Computed values

When Mo-site Re paired with a neighbouring Se vacancy in free-standing ML 2H-MoSe₂ is calculated with HSE06 (remark: such sites, shapes and spins missed their lab check), the distance from the Re atom to its nearest neighbour, Se (charge -1) is 2.47 Å and the Bader charge of the Re atom (charge -1) is 0.52 e.

When the reaction Zn(C2H5)2F* + RuOF3* → RuO(C2H5)F3* + Zn(C2H5)F* on Ru(0001) is calculated with rev-vdW-DF2 (remark: this method missed its lab check; further bonds break past the saddle), the activation barrier from the separately adsorbed reactants is 0.67 eV.

When Caᵢ diffusion in bixbyite In₂O₃ (path: the lowest for long-range travel, charge +2) is calculated with HSE06 (remark: not checked against measurements), the lowest principal value of the saddle's elastic dipole less the ground state's orientation average (positive if it expands the crystal) is -2.5 eV, the middle principal value of the saddle's elastic dipole less the ground state's orientation average (positive if it expands the crystal) is 7.0 eV and the highest principal value of the saddle's elastic dipole less the ground state's orientation average (positive if it expands the crystal) is 15.7 eV.

When polar Pca2₁ HfO₂ with cation-site Nb and anion-site N fractions of 3.12% and 1.56% respectively (stress-free, one quasi-random Hf31NbO63N cell, uniform polarization reversal with oxygen crossing the cation planes, through Pbcm) is calculated with LDA (remark: the same calculation in r2SCAN+rVV10 missed its lab check; real films switch at far lower fields), the intrinsic coercive field from the path's steepest slope (forward) is 20.9 MV/cm and the intrinsic coercive field from the path's steepest slope (backward) is 20.7 MV/cm.

We ran DD-r²SCAN on a S atom occupying an O lattice site in corundum (Al₂O₃) (net spin 1 μB at charge +1 and 0 μB at charge 0) (remark: one charge is never the lowest (negative U); such barriers missed their lab check, and real ones can be far lower) and found that its classical capture barrier from the configuration-coordinate curves (hole capture at charge 0) is 0.54 eV and its Marcus capture barrier (hole capture at charge 0) is 0.41 eV.

When an In atom (with a share of the trapped electrons; neighbours O at 2.16, 2.21, 2.32 and 2.33 Å; nearest metal Zn at 2.73 Å; 1.9 Å from the defect) at an O vacancy (charge 0; the missing O was bonded to 2 In, 1 Ga and 1 Zn; nearest metals In at 1.9 Å, Zn at 2.0 Å, Ga at 2.0 Å, In at 2.1 Å and Zn at 3.3 Å) in am-InGaZnO₄ is calculated with HSE06 on r²SCAN geometries (remark: such values missed their lab check, which had only other elements; a learned potential made the glass; the sign means little, as η is near 1), the quadrupole coupling C_Q of ¹¹⁵In is 222 MHz and the field-gradient asymmetry η is 0.86.

When vacancy-compensated B-doped Pca2₁ HfO₂, B on 6.25% of cation sites and vacancies on 1.56% of O sites (stress-free, one quasi-random Hf30B2O63 cell) is calculated with HSE06 (remark: not checked against measurements), the mean optical permittivity is 4.27.

When the reaction [CH3O3S]* + Hf(NMe2)4 → NMe2* + [CH3O3S]Hf(NMe2)3 (Hf(NMe2)4 = tetrakis(dimethylamido)hafnium) at a full inhibitor layer of methanesulfonic acid (bound by MeSO3H + OH* → CH3SO3* + H2O; 3.4 per nm²) on non-crystalline SiO₂ with 4.1 surface OH groups per square nanometer (1.45 nm² cell) is calculated with r²SCAN+rVV10 (remark: an unconfirmed saddle; one patch of a glass that a learned potential made; the slab has a lower form), the reacting Hf-O distance at the transition state is 3.26 Å, the reacting N-Si distance at the transition state is 2.79 Å, the reacting Hf-N distance at the transition state is 2.20 Å and the reacting O-Si distance at the transition state is 1.70 Å.

When a F interstitial defect adjacent to a F interstitial defect in diamond cubic Si [Fd-3m] (in its lowest form at each charge) is calculated with DD-r²SCAN (remark: the pair may not be bound), the relaxation volume (charge +2, Fermi level at the valence band top) is 25.5 Å³, the relaxation volume (charge +2, Fermi level at the conduction band bottom) is 20.1 Å³, the slope of the formation energy with tensile biaxial strain in the (001) plane (charge +2, Fermi level at the valence band top, minimum over orientations) is -201 meV/%, the slope of the formation energy with tensile biaxial strain in the (001) plane (charge +2, Fermi level at the valence band top, maximum over orientations) is -198 meV/%, the slope of the formation energy with tensile strain under uniaxial stress along [110] (charge +2, Fermi level at the valence band top, minimum over orientations) is -169 meV/% and the slope of the formation energy with tensile strain under uniaxial stress along [110] (charge +2, Fermi level at the valence band top, maximum over orientations) is -16 meV/%.

We ran PBEsol ΔSCF on HSE06 geometries on an O atom (bonded to 1 C at 1.37 Å and 1 Si at 1.66 Å with an angle of 114°; bonded to the added C; 2.8 Å into the amorphous SiO2 from the interface) at interstitial C (charge +2; 3.9 Å into the amorphous SiO2 from the interface) in a stack of SiO₂ layer on the 4H-SiC(11-20) surface (remark: atoms' shifts narrowly missed their lab check; one small model of the interface; includes a wider rearrangement of the stack; not converged with the cell's size) and found that its core-level O 1s binding-energy shift (relative to the mean line inside the amorphous SiO2 without the defect) is 0.80 eV, its initial-state part of the O 1s shift (relative to the mean line inside the amorphous SiO2 without the defect) is 1.27 eV and its final-state (screening) part of the O 1s shift (relative to the mean line inside the amorphous SiO2 without the defect) is -0.47 eV.

When the first intermediate in the aqueous cleavage of the Si-O bond of Si(CH3)(OH)2-OH (a cluster model of a low-k organosilicate) by H3PO4 (3 further explicit waters, etchant at 1 mol/L, associative path; at this point: adduct) is calculated with B3LYP-D4/C-PCM, the Si-O distance (bond to the leaving group) is 1.685 Å.

When extra H atom at an interstitial site near the amorphous HfO₂/amorphous Al₂O₃ interface (0.8 Å into the amorphous Al2O3 from interface 2, bonded to 1 O at charge +1, bonded to 2 Hf at charge -1) is calculated with HISS (remark: one site in one model; a metastable level in HSE06; the H stays a proton, with its electrons on the stack's own atoms; not converged with the cell's size; a charge may be bound only by the small cell; the same calculation in HSE06 missed its lab check), the transition level above valence band of amorphous HfO2 (0/-1) is 2.25 eV.

We ran HSE06 on r²SCAN geometries on a Zn atom (neighbours O at 1.92, 1.94 and 2.05 Å; nearest metal Ga at 2.70 Å; 2.34 Å from the defect) at an O vacancy (charge +1; the missing O was bonded to 1 In, 1 Ga and 1 Zn; nearest metals In at 2.3 Å, Zn at 2.3 Å, Ga at 2.6 Å, Zn at 3.2 Å and Ga at 3.6 Å) in amorphous oxide with a metal composition of In:Ga:Zn = 1:3:2 (remark: a learned potential made the glass; it may ionize in a larger cell; this form is never the stable one in HSE06) and found that its net s spin on the atom (in its PAW sphere) is 0.041 electrons, its net p spin on the atom (in its PAW sphere) is 0.030 electrons and its net d spin on the atom (in its PAW sphere) is 0.004 electrons.

We ran LDA on a bilayer of MoSSe (Se-Mo-S from the bottom) on WSe2 sliding from AbA BcB to AbA CaC stacking (sites lettered from the bottom, anions in capitals, strained to a common lattice) (remark: not checked against measurements) and found that its peak interlayer shear stress (out of AbA BcB stacking) is 564 MPa.

We ran RPBE//rev-vdW-DF2 on SiH2OC(CH3)(CHC(CH3)(O)) adsorbed on Co(0001) (remark: the same calculation in rev-vdW-DF2 missed its lab check) and found that its formation energy (against CH4(g), H2O(g), SiH4(g) and H2(g)) is 5.82 eV.

We ran rev-vdW-DF2 on Si(CH3)3(OC(CH3)(CHC(CH3)(O))) adsorbed on Ir(111) (remark: this method missed its lab check) and found that its adsorption energy (negative if bound) is -2.21 eV and its formation energy (against CH4(g), H2O(g), SiH4(g) and H2(g)) is 3.50 eV.